| Crystal | Space group | Case | Theory | Remark | Result |
|---|---|---|---|---|---|
| bare Ru(0001) surface | - | ordered monolayer of the alcohol C18H38O (R-OH → RO* + ½ H2, R = octadecyl) | optB88-vdW on rev-vdW-DF2 geometries | not checked against measurements; a small difference, which magnifies errors | ΔE_rxn per additional molecule for a coverage change from 3.97 to 4.54 nm⁻² (exothermic if negative) -2.4 eV; ΔE_rxn per additional molecule for a coverage change from 4.54 to 5.29 nm⁻² (exothermic if negative) -2.2 eV |
| GaAs | F-43m | Tl on Ga's site at the coherent twin boundary on (111), a rotation twin, charge 0 | r2SCAN (VASP) | - | relaxation volume far from the fault 13.2 Å^3 |
| orthorhombic Ti2Pd3 | Cmcm | r²SCAN geometry, cell setting with c < b < a | r2SCAN+SOC | - | Sharvin conductance per unit area through the (111) plane 0.470 ×10¹⁵ S/m² |
| aqueous conversion of [Zr(C6H5O7)(OH)(H2O)4] (square antiprismatic, singlet, ligand bound by 1 alcohol O and 2 carboxyl O, protonated at carboxyl O) to [Zr(C6H5O7)(OH)(H2O)3] (capped octahedral, singlet, ligand bound by 1 alcohol O and 2 carboxyl O, protonated at carboxyl O) | - | balanced by liquid water; ligand, in any protonation state: citrate | LC-ωPBE-D3(BJ)/SMD//B3LYP-D4 with no outer waters | not checked against measurements | ΔG°(25 °C) -12.5 kJ mol⁻¹ |